formula; space group; system; method; remark; result
amorphous InGaZnO_x (In/Ga/Zn molar ratio 1/2/1); -; "O atom (bonded to 1 In, 1 Ga and 1 Zn; 3.05 Å from the defect) at an O vacancy (charge +2; the missing O was bonded to 1 In, 1 Ga and 1 Zn; nearest metals Zn at 2.4 Å, Ga at 2.8 Å, In at 2.9 Å, Ga at 3.1 Å and Ga at 3.2 Å)"; DFT-r2SCAN; "not checked against measurements; a learned potential made the glass; without the cell's charged background, about 0.2 eV higher per unit of positive charge; with the core hole its sign may differ"; "initial-state ΔBE(O 1s) vs. the O mean in the defect-free film 0.62 eV; initial-state O 1s core-level shift (CLS) from the same atom's binding energy in the pristine structure 0.38 eV"
pristine MgO(100) surface; -; ligand transfer O* + SOBr2 → O-SOBr* + Br*, which hands Br to a top Mg atom (originally bonded to 5 O), 1.41 nm² cell; transition-state theory on RPBE//r²SCAN+rVV10; "not checked against measurements; the ligand ends on another atom"; "log10 of the rate per vacant site in s⁻¹ for barrier crossing from the gas phase, 1 Torr and 350 °C -2.2; log10 of the rate constant (s⁻¹) from the adsorbed state at 150 °C 6.7; log10 of the rate constant (s⁻¹) from the adsorbed state at 250 °C 7.8; log10 of the rate constant (s⁻¹) from the adsorbed state at 350 °C 8.6"
OH/H-terminated GaAs(110) (one OH on each surface Ga, one H on each surface As); -; band of the Ga-O stretch of OH bonded to Ga (5 modes per cell) at the reacting site before the step O-H* + MoO2Cl2 → O-MoO2Cl* + HCl, 1.4 nm² cell; rev-vdW-DF2; not checked against measurements; IR intensity per cell from the dynamic dipole normal to the surface 75 km/mol
cubic cadmium(II) telluride; -; substitutional Ga on the Cd site (GaCd); DFT-HSE06; "a further charge may be stable; this method missed its lab check"; "highest stable charge state 1 e; lowest stable net charge 0.00 e"
bare amorphous InGaZnO4; -; band of the antisymmetric C-H stretch of CH3 bonded to Al (4 modes per cell) at the reacting site before the step AlMe2* → AlMe* + Me* (earlier: AlMe3 monomer dissociates at its bond to Me), 1.2 nm² cell; r²SCAN+rVV10; "not checked against measurements; one small patch, and a learned potential made the glass"; IR intensity per cell from the dynamic dipole normal to the surface 12 km/mol
α-quartz SiO2; P3221; F on O's site next to interstitial H, net spin 1 μB at charge +1 and 0 μB at charge 0; DFT-r2SCAN; "one charge is never the lowest (negative U); one vibration describes it poorly; such values missed their lab check"; "ħω_eff, charge state q = +1, along the +1/0 configuration coordinate 43 meV; SHR in charge state 0, from the geometry of charge state +1 80; ħω_eff, charge state q = 0, along the +1/0 configuration coordinate 45 meV; spectral width of the emission at T = 0 K (e⁻ capture, initial q = +1) 0.67 eV"
ordered Hf0.5Zr0.5O2; Pc, no. 7; Mg–W complex (MgHf–WHf), polar orthorhombic phase, Hf and Zr in alternate (001) planes, charge -2, spin 1, about C1 symmetry, nucleus: Zr with 7 O at 2.03 to 2.26 Å, 3.4 Å from the atom with the most spin; r²SCAN on HSE06 geometries; -; spin-up minus spin-down electron count in the atom's Voronoi cell 0.008 electrons
Ta(110) with 0.8 Cl per nm² on its terrace; -; etch step *TaOCl + *Cl → TaOCl2(g) (the Ta is an adatom, and takes Cl from the terrace), 1.23 nm² cell; rev-vdW-DF2//r²SCAN+rVV10; "not checked against measurements; a higher saddle may lie on the way; the open-shell product is less sure"; effective activation energy Ea,eff (largest uphill climb from any state to a later one, desorption included) 5.28 eV
tungsten (100) surface, bare before adsorption, with 15.0 × 10¹⁴ F atoms/cm² adsorbed; -; removal of one surface atom as W(g), 0.80 nm² cell; rev-vdW-DF2//r²SCAN+rVV10; "not checked against measurements; an upper bound; r2SCAN+rVV10's magnetism here may be an artefact"; lowest removal energy found among the sites, with any ligands supplied by the surface 10.92 eV
Nb 3-atom cluster supported on TiN(111) with a complete NH layer occupying the next layer of N sites; -; lowest heaped or upright form; r²SCAN+rVV10; an idealized termination; "r_min(Nb-Nb) within the cluster 2.61 Å; d_min(N_surf) 2.06 Å; cluster charge by Bader (QTAIM) partitioning 1.85 e; total Hirshfeld spin moment of the cluster 2.5 μ_B; cluster–substrate binding energy excluding the relaxation of the detached cluster (positive = bound) 6.94 eV"
gaseous La(CF3)2; -; name: bis(trifluoromethyl)lanthanum; binary-encounter-Bethe (BEB) theory on G0W0 levels//ωB97X-D3(BJ); not checked against measurements; "σ_max (total electron-impact ionization) 16.3 Å²; electron energy at the ionization cross section maximum 96 eV"
wurtzite GaN; P63mc; W on Ga's site, charge +1, spin 1, about C3v symmetry, nucleus: Ga with 4 N at 1.93 to 1.99 Å, 3.16 Å from the atom with the most spin, mean of 3 alike; r²SCAN on HSE06 geometries; -; "⁶⁹Ga quadrupole coupling constant 16.0 MHz; spin-up minus spin-down electron count in the atom's Voronoi cell 0.015 electrons"